First-principles data

* Cd3HgTe5Tl2 in Cm, #8: a fit to the RPA's screening (on r2SCAN's bands) screening wavenumber 1.13 Å⁻¹
* aluminum phosphate (AlPO4) in P4_2/mmc, #131: a fit to the RPA's screening (on r2SCAN's bands) screening wavenumber 1.26 Å⁻¹
* BaHfSe3 in Pnma, #62: a fit to the RPA's screening (on r2SCAN's bands) screening wavenumber 1.24 Å⁻¹
* Cd5Hg3Te9Tl2 in Cm, #8: a fit to the RPA's screening (on r2SCAN's bands) screening wavenumber 1.12 Å⁻¹
* NiAs-type magnesium selenide in P6_3/mmc, #194: a fit to the RPA's screening (on r2SCAN's bands) screening wavenumber 1.21 Å⁻¹
* lithium pyroarsenate (Li4As2O7) in P-1, #2: a fit to the RPA's screening (on r2SCAN's bands) screening wavenumber 1.35 Å⁻¹
* magnesium cyanamide (MgCN2) in Pnma, #62: a fit to the RPA's screening (on r2SCAN's bands) screening wavenumber 1.41 Å⁻¹
* lanthanum fluoride (LaF3) in Fm-3m, #225: a fit to the RPA's screening (on r2SCAN's bands) screening wavenumber 1.51 Å⁻¹
* rubidium hexafluorogermanate (Rb2GeF6) in Fdd2, #43: a fit to the RPA's screening (on r2SCAN's bands) screening wavenumber 1.38 Å⁻¹
* monoclinic GaTe in C2/m: a fit to the RPA's screening (on r2SCAN's bands) screening wavenumber 1.13 Å⁻¹
* ZnGe2(NH3)2(CH3)2SeS3 in P1, #1: a fit to the RPA's screening (on r2SCAN's bands) screening wavenumber 1.07 Å⁻¹
* chalcopyrite cadmium silicon arsenide: a fit to the RPA's screening (on r2SCAN's bands) screening wavenumber 1.20 Å⁻¹
* GeSSeSn in P2_1/m, #11: a fit to the RPA's screening (on r2SCAN's bands) screening wavenumber 1.22 Å⁻¹
* potassium oxide (K2O) in Fd-3m, #227: a fit to the RPA's screening (on r2SCAN's bands) screening wavenumber 0.95 Å⁻¹
* Ga2O3 in Fddd: a fit to the RPA's screening (on r2SCAN's bands) screening wavenumber 1.45 Å⁻¹
* Mg3SbN in Pm-3m: a fit to the RPA's screening (on r2SCAN's bands) screening wavenumber 1.23 Å⁻¹